Computed values

r²SCAN+rVV10 predicts that a C atom (bonded to 2 H, C and Al; one of 3 alike) of intact adsorbed AlEt3 on α-quartz SiO2(0001) with a geminal silanol surface concentration of 9.7 × 10¹⁴ cm⁻² (at a coverage of 0.70/nm²) has a r(C-H) of 1.10 Å, a d_C-C of 1.54 Å, a r(C-Al) of 1.99 Å and a z − z(top heavy atom of the adsorbate-free surface) of 2.0 Å.